Calculated properties

DFT (PBEsol) run on K4NaLiB2P4 (Cm) finished: bulk modulus = 23 GPa
DFT (r2SCAN) run on SrSiO3 (Pna21) finished: formation energy = -3.20 eV per atom [measured: SrSiO3 (C2/c): formation enthalpy = -1633.9 kJ/mol (298 K)]
EAM (force field) run on Ag1 Cu2 (I4/mmm) finished: volume = 13.7 Å³ per atom
hybrid DFT (HSE06) run on ordered In0.5Ga0.5Te(101) surface (I4/mcm), 7.8 Å slab finished: computed band gap = 0.68 eV
DFT (PBEsol) run on ordered MoS1.25Se0.5Te0.25, Cl on the Se site (ClSe) (site 2 of 2) in a sheet, 1 of 8 replaced (remark: doubtful) finished: ionization potential = 3.90 eV
DFT (LDA) run on fluorite-type CoSi2 (Fm-3m) finished: density of states within about 0.4 eV of the Fermi level = 0.373 states/eV per atom
HSE06+D3 run on Hf2TiS4Se2 (C2/m) finished: computed band gap = 1.02 eV
MACE-MPA-0 (machine-learned potential) run on tetragonal BaFe2As2 (I4/mmm), (101) surface, 3.7 Å film finished: surface energy = 0.95 J/m²